Calculated properties

formula; space group; theory; result
monoclinic PtSnSr; C2/m, #12; r2SCAN meta-GGA; "absorptive part of the interband relative permittivity at 0.5 eV 29; absorptive part of the interband relative permittivity at 0.75 eV 30; absorptive part of the interband relative permittivity at 1 eV 28; absorptive part of the interband relative permittivity at 1.25 eV 24; absorptive part of the interband relative permittivity at 1.5 eV 17; absorptive part of the interband relative permittivity at 2 eV 13"
tetragonal AuOSc2Ti; P4/mmm, #123; r2SCAN meta-GGA; "absorptive part of the interband relative permittivity at 3 eV 7.9; absorptive part of the interband relative permittivity at 5 eV 9.2"
rhombohedral Hf2SbSe2; R-3m, #166; r²SCAN+rVV10; "absorptive part of the interband relative permittivity at 0.5 eV 8.9; absorptive part of the interband relative permittivity at 0.75 eV 23; absorptive part of the interband relative permittivity at 1 eV 16; absorptive part of the interband relative permittivity at 1.25 eV 10; absorptive part of the interband relative permittivity at 1.5 eV 9.1; absorptive part of the interband relative permittivity at 2 eV 7.4"
LaRh4In6; I-42m; r2SCAN meta-GGA; "absorptive part of the interband relative permittivity at 0.5 eV 101; absorptive part of the interband relative permittivity at 0.75 eV 51; absorptive part of the interband relative permittivity at 1 eV 35; absorptive part of the interband relative permittivity at 1.25 eV 26; absorptive part of the interband relative permittivity at 1.5 eV 22; absorptive part of the interband relative permittivity at 2 eV 17"
rhombohedral Ca3Rh7Zn2; R-3m, #166; r2SCAN meta-GGA; "absorptive part of the interband relative permittivity at 3 eV 10; absorptive part of the interband relative permittivity at 5 eV 5.3"
Sc5Au4Ga; P4/mmm; r2SCAN meta-GGA; "absorptive part of the interband relative permittivity at 3 eV 8.5; absorptive part of the interband relative permittivity at 5 eV 8.0"
cubic Ge6Rh7Y4; Im-3m, #229; r2SCAN meta-GGA; "absorptive part of the interband relative permittivity at 3 eV 17; absorptive part of the interband relative permittivity at 5 eV 9.1"
cubic Au2BiSr; Fm-3m, #225; r²SCAN+rVV10; "absorptive part of the interband relative permittivity at 0.5 eV 42; absorptive part of the interband relative permittivity at 0.75 eV 30; absorptive part of the interband relative permittivity at 1 eV 37; absorptive part of the interband relative permittivity at 1.25 eV 30; absorptive part of the interband relative permittivity at 1.5 eV 20; absorptive part of the interband relative permittivity at 2 eV 9.7"
tetragonal BaCd4Pt2; P4_2/mnm, #136; r2SCAN meta-GGA; "absorptive part of the interband relative permittivity at 3 eV 12; absorptive part of the interband relative permittivity at 5 eV 4.0"
TaNb2Ga; P4/mmm; r2SCAN meta-GGA; "absorptive part of the interband relative permittivity at 3 eV 20; absorptive part of the interband relative permittivity at 5 eV 14"
tetragonal BPdRh2Y; P4/mmm, #123; r2SCAN meta-GGA; "absorptive part of the interband relative permittivity at 3 eV 14; absorptive part of the interband relative permittivity at 5 eV 8.0"
Nb6CoGa2; P-62m; r2SCAN meta-GGA; "absorptive part of the interband relative permittivity at 0.5 eV 58; absorptive part of the interband relative permittivity at 0.75 eV 67; absorptive part of the interband relative permittivity at 1 eV 41; absorptive part of the interband relative permittivity at 1.25 eV 41; absorptive part of the interband relative permittivity at 1.5 eV 35; absorptive part of the interband relative permittivity at 2 eV 27"
monoclinic Ca2In3Pd2; C2/m, #12; r2SCAN meta-GGA; "absorptive part of the interband relative permittivity at 3 eV 8.2; absorptive part of the interband relative permittivity at 5 eV 5.1"
tetragonal RhRu4Sc5; P4/mmm, #123; r2SCAN meta-GGA; "absorptive part of the interband relative permittivity at 3 eV 12; absorptive part of the interband relative permittivity at 5 eV 12"
hexagonal Ge2In3La3Ru; P-62m, #189; r2SCAN meta-GGA; "absorptive part of the interband relative permittivity at 0.5 eV 16; absorptive part of the interband relative permittivity at 0.75 eV 14; absorptive part of the interband relative permittivity at 1 eV 16; absorptive part of the interband relative permittivity at 1.25 eV 23; absorptive part of the interband relative permittivity at 1.5 eV 20; absorptive part of the interband relative permittivity at 2 eV 22"
Mg14InSn; P4/mmm; r2SCAN meta-GGA; "absorptive part of the interband relative permittivity at 3 eV 4.5; absorptive part of the interband relative permittivity at 5 eV 0.90"
Ag2AuIn; I4/mmm; r2SCAN meta-GGA; "absorptive part of the interband relative permittivity at 3 eV 3.0; absorptive part of the interband relative permittivity at 5 eV 3.9"
tetragonal AlSb2Zr5; I4/mcm, #140; r2SCAN meta-GGA; "absorptive part of the interband relative permittivity at 3 eV 11; absorptive part of the interband relative permittivity at 5 eV 8.8"
orthorhombic CaLaPtSi3; Fmmm, #69; r2SCAN meta-GGA; "absorptive part of the interband relative permittivity at 3 eV 14; absorptive part of the interband relative permittivity at 5 eV 8.0"
ZrCuZn5; P4/mmm; r2SCAN meta-GGA; "absorptive part of the interband relative permittivity at 0.5 eV 75; absorptive part of the interband relative permittivity at 0.75 eV 45; absorptive part of the interband relative permittivity at 1 eV 27; absorptive part of the interband relative permittivity at 1.25 eV 16; absorptive part of the interband relative permittivity at 1.5 eV 11; absorptive part of the interband relative permittivity at 2 eV 10"
tetragonal Ag3Ba2GaGe4; P-4m2, #115; r2SCAN meta-GGA; "absorptive part of the interband relative permittivity at 0.5 eV 70; absorptive part of the interband relative permittivity at 0.75 eV 36; absorptive part of the interband relative permittivity at 1 eV 22; absorptive part of the interband relative permittivity at 1.25 eV 14; absorptive part of the interband relative permittivity at 1.5 eV 13; absorptive part of the interband relative permittivity at 2 eV 12"
monoclinic Cu2IrLa8; C2/m, #12; r2SCAN meta-GGA; "absorptive part of the interband relative permittivity at 0.5 eV 80; absorptive part of the interband relative permittivity at 0.75 eV 60; absorptive part of the interband relative permittivity at 1 eV 50; absorptive part of the interband relative permittivity at 1.25 eV 43; absorptive part of the interband relative permittivity at 1.5 eV 35; absorptive part of the interband relative permittivity at 2 eV 22"
hexagonal Al2Nb6Ni; P-62m, #189; r2SCAN meta-GGA; "absorptive part of the interband relative permittivity at 0.5 eV 52; absorptive part of the interband relative permittivity at 0.75 eV 49; absorptive part of the interband relative permittivity at 1 eV 49; absorptive part of the interband relative permittivity at 1.25 eV 40; absorptive part of the interband relative permittivity at 1.5 eV 36; absorptive part of the interband relative permittivity at 2 eV 29"
hexagonal FeNi3; P-6m2, #187; r2SCAN meta-GGA; "absorptive part of the interband relative permittivity at 3 eV 13; absorptive part of the interband relative permittivity at 5 eV 5.3"